Formula & Symmetry & System & Method & Remark & Bulk modulus [GPa] \\
\hline
orthorhombic SnSi3C2Ge2 & No. 35 & - & PET-MAD-S 1.6 (machine-learned potential) & doubtful: it relaxed to a cell whose proportions differ from the given one's by over 8% & 113 \\
BaSrZr2O6 & Amm2 & - & rigid-ion Morse (force field) & doubtful & 181 \\
rhombohedral Hf3Zr3AlPb & No. 148 & - & SevenNet-l3i5 (machine-learned potential) & - & 101 \\
κ-AlCo3C & No. 221 & on the lattice of MgCo3C & PBEsol & - & 215 \\